Calculated properties

Q: What does DFT (PBE) give for tetragonal GaAl₄As₅ (space group I-4) (on the lattice of GaAl4P5)?
A: The mean NN distance is 2.383 Å and the average distance from the As site to its 4 nearest neighbors is 2.384 Å.

Q: What does DFT (PBEsol) give for a two-dimensional (2D) nanosheet of GeSSe?
A: The mean NN distance is 2.459 Å, the z_max − z_min of the atomic positions is 3.083 Å, the a-axis length is 3.465 Å, the length of lattice vector b is 6.041 Å and the average distance from the Ge site to its 6 nearest neighbors is 2.478 Å.

Q: What does PBE+D3(BJ) give for ZrSeTe (space group P3m1) (on the lattice of PtSeTe)?
A: The mean NN distance is 2.643 Å and the average distance from the Zr site to its 6 nearest neighbors is 2.679 Å.

Q: What does DFT (PBEsol) give for monoclinic WMoN₂ (space group C2/m) (+2.4% uniaxial strain along [010], other dimensions held)?
A: The mean NN distance is 2.171 Å, the shortest W–X distance (X in the first shell) is 2.164 Å and the d_max from W to its first coordination shell is 2.193 Å.

Q: What does PBE+D3(BJ) give for GaAlP2N4 (space group Pmm2) (on the lattice of GaAlB2N4)?
A: The mean NN distance is 1.645 Å and the average distance from the P site to its 3 nearest neighbors is 1.703 Å.

Q: What does DFT (PBE) give for rhombohedral ZnTiO₃ (space group R-3) (on the lattice of CdTiO3)?
A: The mean NN distance is 1.925 Å and the average distance from the Zn site to its 6 nearest neighbors is 2.408 Å.

Task: estimate the DFT (PBEsol) result for rhombohedral Ga₃AlPAs₃ (space group R3m) (+2% biaxial strain in the (0001) plane, other dimensions held).
Answer: mean NN distance 2.443 Å, shortest Ga–X distance (X in the first shell) 2.371 Å and d_max from Ga to its first coordination shell 2.477 Å

Task: estimate the DFT (PBEsol) result for HfTa2C3 (space group I4/mmm) (+1.6% uniaxial strain along [100], other dimensions held).
Answer: mean NN distance 2.230 Å, shortest Hf–X distance (X in the first shell) 2.265 Å and d_max from Hf to its first coordination shell 2.272 Å

Task: estimate the DFT (PBE) result for a sheet of Zr3TiS8 (on the lattice of HfZr3S8).
Answer: mean NN distance 2.515 Å, z_max − z_min of the atomic positions 2.893 Å and average distance from the Ti site to its 6 nearest neighbors 2.477 Å

Task: estimate the DFT (PBE) result for monoclinic Ti₄NiCu₃Al₄ (space group Pm) (+1.5% biaxial strain in the (001) plane, other dimensions held).
Answer: mean NN distance 2.574 Å, shortest Cu–X distance (X in the first shell) 2.426 Å and d_max from Cu to its first coordination shell 2.944 Å

Task: estimate the DFT (PBE) result for tetragonal YPt₂Sb₂ (space group I4/mmm).
Answer: mean NN distance 2.815 Å, a-axis length 4.805 Å, unit cell dimension c 10.07 Å and average distance from the Sb site to its 5 nearest neighbors 2.679 Å

Task: estimate the DFT (PBEsol) result for tetragonal Pt₈Al₂Te (space group P4/mmm) (on the lattice of Pt8In2Te).
Answer: mean NN distance 2.756 Å and average distance from the Al site to its 12 nearest neighbors 2.787 Å

Q: What does DFT (PBEsol) give for rhombohedral RuCo₃Si₄ (space group R3) (+3.6% shear strain between [1-100] and [0001])?
A: The mean NN distance is 2.302 Å, the shortest Co–X distance (X in the first shell) is 2.273 Å and the d_max from Co to its first coordination shell is 2.829 Å.

Task: estimate the DFT (PBEsol) result for tetragonal Pb₂HfNbO₆ (space group P4/mmm) (+2.25% biaxial strain in the (100) plane, other dimensions held).
Answer: mean NN distance 2.221 Å, shortest Hf–X distance (X in the first shell) 2.037 Å and d_max from Hf to its first coordination shell 2.125 Å

Q: What does DFT (PBE) give for rhombohedral ZrTaC₂ (space group R-3m) (+3.6% shear strain between [0001] and [1-100])?
A: The mean NN distance is 2.234 Å, the shortest Zr–X distance (X in the first shell) is 2.288 Å and the d_max from Zr to its first coordination shell is 2.352 Å.

Task: estimate the DFT (r2SCAN) result for orthorhombic BiVO₄ (space group Cmmm) (on the lattice of BiNbO4).
Answer: mean NN distance 1.996 Å and average distance from the V site to its 6 nearest neighbors 1.967 Å

Q: What does DFT (PBEsol) give for rocksalt LuBi (+1.6% uniaxial strain along [111], other dimensions held)?
A: The mean NN distance is 3.083 Å, the shortest Bi–X distance (X in the first shell) is 3.083 Å and the d_max from Bi to its first coordination shell is 3.083 Å.

Q: What does DFT (PBE) give for CoNiGeSi (space group P21) (+3.6% uniaxial strain along [010], other dimensions held)?
A: The mean NN distance is 2.357 Å, the shortest Co–X distance (X in the first shell) is 2.318 Å and the d_max from Co to its first coordination shell is 2.915 Å.

Q: What does DFT (PBEsol) give for GeTiO4 (space group P-421m) (on the lattice of GeSiO4)?
A: The mean NN distance is 1.820 Å and the average distance from the Ti site to its 6 nearest neighbors is 1.869 Å.

Q: What does DFT (PBEsol) give for β-tin Si (space group I4₁/amd) (+2.4% uniaxial strain along [110], other dimensions held)?
A: The mean NN distance is 2.501 Å, the shortest Si–X distance (X in the first shell) is 2.501 Å and the d_max from Si to its first coordination shell is 2.644 Å.

Q: What does DFT (PBE) give for SrNb3C6 (space group R3m) (on the lattice of SrNb3O6)?
A: The mean NN distance is 1.731 Å and the average distance from the C site to its 3 nearest neighbors is 1.934 Å.

Q: What does DFT (PBEsol) give for monoclinic ScTaO₄ (space group P2₁) (on the lattice of YTaO4)?
A: The mean NN distance is 2.032 Å and the average distance from the Sc site to its 7 nearest neighbors is 2.231 Å.

Q: What does DFT (PBEsol) give for MgZn3O4 (space group Amm2) (-3.6% uniaxial strain along [010], other dimensions held)?
A: The mean NN distance is 1.946 Å, the shortest O–X distance (X in the first shell) is 1.940 Å and the d_max from O to its first coordination shell is 1.962 Å.

Q: What does PBE+D3(BJ) give for hexagonal MoWS₄ (space group P-6m2) (+2% biaxial strain in the (0001) plane, other dimensions held)?
A: The mean NN distance is 2.418 Å, the shortest W–X distance (X in the first shell) is 2.421 Å and the d_max from W to its first coordination shell is 2.421 Å.